Computed values

## Hg4TeSe2S (space group I-42m)
r2SCAN+rVV10 results
electric field gradient V_zz at Hg: -3.64 ×10²¹ V/m²
EFG asymmetry (Hg): 0.56
unsigned quadrupole coupling constant (QCC) of Hg: 34.1 MHz
highest Hg NQR frequency: 17.9 MHz

## Ga3Pt12Si (space group P4/mmm)
r²SCAN results
electric field gradient V_zz at Si: -0.29 ×10²¹ V/m²

## ZnIrSr (space group Imma)
r²SCAN results
electric field gradient V_zz at Ir: -25.7 ×10²¹ V/m²
EFG asymmetry (Ir): 0.14

## AgPtTe4 (space group P2/m)
r2SCAN+rVV10 results
electric field gradient V_zz at Pt: 4.67 ×10²¹ V/m²
EFG asymmetry (Pt): 0.83

## SnHgCu2S4 (space group Pmn2_1)
r²SCAN results
electric field gradient V_zz at Hg: -2.53 ×10²¹ V/m²
EFG asymmetry (Hg): 0.62

## GaAu2Sc (space group P6_3/mmc)
r²SCAN results
electric field gradient V_zz at Au: -5.49 ×10²¹ V/m²
EFG asymmetry (Au): 0.00

## Au4PdSr (space group F-43m)
r²SCAN results
electric field gradient V_zz at Au: -24.5 ×10²¹ V/m²
EFG asymmetry (Au): 0.00
unsigned quadrupole coupling constant (QCC) of Au: 324 MHz
highest Au NQR frequency: 162 MHz

## SrAuGa4 (space group Cmcm)
r²SCAN results
electric field gradient V_zz at Au: 3.17 ×10²¹ V/m²
EFG asymmetry (Au): 0.15

## Hg2AgRbBr6 (space group C2/c)
r2SCAN+rVV10 results
electric field gradient V_zz at Hg: -9.10 ×10²¹ V/m²
EFG asymmetry (Hg): 0.97
unsigned quadrupole coupling constant (QCC) of Hg: 85.1 MHz
highest Hg NQR frequency: 48.8 MHz

## GaIrCoY2 (space group Imm2)
r²SCAN results
electric field gradient V_zz at Ir: -25.0 ×10²¹ V/m²
EFG asymmetry (Ir): 0.89
unsigned quadrupole coupling constant (QCC) of Ir: 494 MHz
highest Ir NQR frequency: 278 MHz

## La3MgPt (space group C2/m)
r²SCAN results
electric field gradient V_zz at Pt: 16.0 ×10²¹ V/m²
EFG asymmetry (Pt): 0.12

## IrSnCaO6 (space group P-31c)
r²SCAN results
electric field gradient V_zz at Ir: 3.02 ×10²¹ V/m²
EFG asymmetry (Ir): 0.28
unsigned quadrupole coupling constant (QCC) of Ir: 59.6 MHz
highest Ir NQR frequency: 30.2 MHz

## PtRh2Ru (space group I-4m2)
r²SCAN results
electric field gradient V_zz at Ru: -0.47 ×10²¹ V/m²
unsigned quadrupole coupling constant (QCC) of Ru: 5.22 MHz
highest Ru NQR frequency: 1.57 MHz
electric field gradient V_zz at Pt: -1.32 ×10²¹ V/m²
EFG asymmetry (Pt): 0.00

## KAgHgCl4 (space group P21/m)
r2SCAN+rVV10 results
electric field gradient V_zz at Hg: -24.1 ×10²¹ V/m²
EFG asymmetry (Hg): 0.68
unsigned quadrupole coupling constant (QCC) of Hg: 226 MHz
highest Hg NQR frequency: 121 MHz

## Mg3ScLa12 (space group P4/mmm)
r²SCAN results
electric field gradient V_zz at Sc: -0.47 ×10²¹ V/m²
unsigned quadrupole coupling constant (QCC) of Sc: 2.48 MHz
highest Sc NQR frequency: 0.532 MHz

## Sn2PdIrSr (space group P4/nmm)
r²SCAN results
electric field gradient V_zz at Ir: -1.98 ×10²¹ V/m²
EFG asymmetry (Ir): 0.00

## AgBa3 (space group Immm)
r²SCAN results
electric field gradient V_zz at Ag: -8.95 ×10²¹ V/m²
EFG asymmetry (Ag): 0.24

## Pb2IrF8 (space group C2/m)
r²SCAN results
electric field gradient V_zz at Pb: 15.9 ×10²¹ V/m²
electric field gradient V_zz at Ir: -38.3 ×10²¹ V/m²
EFG asymmetry (Ir): 0.62
unsigned quadrupole coupling constant (QCC) of Ir: 755 MHz
highest Ir NQR frequency: 401 MHz

## AuRh4Ca2Sb3 (space group P-4m2)
r²SCAN results
electric field gradient V_zz at Au: -0.66 ×10²¹ V/m²
EFG asymmetry (Au): 0.00

## Ca2CrMoO6 (space group P21/c)
r2SCAN+U results
electric field gradient V_zz at Ca: 1.87 ×10²¹ V/m²
EFG asymmetry (Ca): 0.81
unsigned quadrupole coupling constant (QCC) of Ca: 1.84 MHz
highest Ca NQR frequency: 0.367 MHz
electric field gradient V_zz at Cr: 1.55 ×10²¹ V/m²
EFG asymmetry (Cr): 0.08

## Zn2HgMgSe4 (space group I-42m)
r2SCAN+rVV10 results
electric field gradient V_zz at Hg: -4.49 ×10²¹ V/m²
EFG asymmetry (Hg): 0.00

## AuRb4OI (space group Cmcm)
r2SCAN+rVV10 results
electric field gradient V_zz at Au: -1.05 ×10²¹ V/m²
EFG asymmetry (Au): 0.87
unsigned quadrupole coupling constant (QCC) of Au: 13.9 MHz
highest Au NQR frequency: 7.77 MHz

## Au3Ni (space group I4/mmm)
r²SCAN results
electric field gradient V_zz at Ni: -3.14 ×10²¹ V/m²
EFG asymmetry (Ni): 0.06
unsigned quadrupole coupling constant (QCC) of Ni: 12.3 MHz
highest Ni NQR frequency: 6.16 MHz

## CdIr2Se4 (space group Fd-3m)
r²SCAN results
electric field gradient V_zz at Ir: -11.8 ×10²¹ V/m²
EFG asymmetry (Ir): 0.00
unsigned quadrupole coupling constant (QCC) of Ir: 233 MHz
highest Ir NQR frequency: 117 MHz